According to PET-OMat-S (machine-learned potential), a 2D sheet of tin(II) selenide (remark: without LO-TO splitting) has a highest phonon wavenumber at q = 0 (without LO–TO splitting) of 194 cm-1.